Computed values

| Formula | System | Theory | Remark | ΔE_HOMO relative to the polar Pca2_1 film, aligned at the anions [eV] | ΔE_CBM vs polar Pca21 film (anion alignment) [eV] |
|---|---|---|---|---|---|
| Hf0.5Zr0.5O2 (polar orthorhombic Pca2₁) doped with Gd on 12.5% of the cation sublattice and charge-balanced by vacancies on 3.12% of O sites | polar-phase (111) in-plane lattice, ε_∥ = -2%, this phase in its lowest-energy epitaxial orientation, single quasirandom Hf14Zr14Gd4O62 supercell | HSE06 on r²SCAN+rVV10 geometries | not checked against measurements; 4f levels left out | 0.00 | 0.00 |